Simulation summary

- a free-standing (101) film of 6 cation layers cut from rutile (P42/mnm) GeO2, 2×1 cell, with 1 × (O replaced by 2 F) on each face per 46 Å² cell: r²SCAN+rVV10 (remark: not checked against measurements) surface energy σ (mean of both faces, relative to the crystal and free HF and H2O at 0 K) 1.4 J m-2, excess energy over bulk rutile (P42/mnm) and free HF and H2O at 0 K 346.5 meV per cation, reaction energy ΔE_r of the pristine film with HF, releasing H2O, per O replaced by 2 F (negative if favourable) -1.811 eV, magnitude of the vacuum potential step across the slab 0.00 eV, ionisation energy minus that of the adsorbate-free film (taken from the bulk valence band edge, mean of both sides) 1.53 eV
- free-standing fluorite (Fm-3m) CeO2(100) slab with 6 cation layers, both surfaces substituted, each with 1 × (3 O → 2 N) per 29 Å²: HSE06 on r²SCAN+rVV10 geometries (remark: not checked against measurements) surface energy σ (mean of both faces, relative to the crystal and free NH3 and H2O at 0 K) 4.1 J m-2, energy relative to the bulk cubic (fluorite, Fm-3m) phase and free NH3 and H2O at 0 K 1261.0 meV per cation, oxygen-to-nitrogen exchange reaction energy of the bare film with NH3, evolving H2O, per 3 O replaced by 2 N (negative when favoured) 4.749 eV, magnitude of the vacuum potential step across the slab 0.00 eV, ionisation energy minus that of the adsorbate-free film (taken from the bulk valence band edge, mean of both sides) -2.10 eV